Within PET-OMat-S+D3(BJ) (machine-learned potential), C₄H₅N₃Se (space group P1̄, no. 2) is found to have a volume of 10.8 Å³ per atom.

Zn₅HgO₆ (space group C2/m, no. 12) was studied in OFR2, where its calculated band gap equals 0.00 eV.

Within DFT (r2SCAN), W4IrPt3 (space group Fmm2) (-0.8% uniaxial strain along [010]) is found to have a volume of 15.1 Å³ per atom.

Within hybrid DFT (HSE06), Cd3Zn5S6Te2 (space group P3m1) (-0.8% biaxial strain in the (0001) plane) is found to have a calculated band gap of 1.12 eV.